Formula	Symmetry	Case	Theory	Result
beta-Li3TaO4	-	+2% axial strain in the [001] direction	MACE-MPA-0 (machine-learned potential)	E(ε) − E(0) 1.736 meV/atom; uniaxial stress (tension positive) 2.769 GPa
ScMnSi	P4/nmm	-	r2SCAN meta-GGA	elastic constant C13 64.34 GPa; elastic constant C33 209.2 GPa; elastic constant C44 77.28 GPa; max. atomic spin moment m_s 2.598 μ_B; m_L (most magnetic element) 0.014 μ_B; ν (Hill average) 0.229
Mg6NAsBi2	Fm-3m	-	r2SCAN meta-GGA	calculated electronic band gap 0.7 eV
Zr4C3	R-3m	-	r2SCAN+rVV10	electronic density of states near the Fermi level (within about 0.2 eV) 0.335 states/eV per atom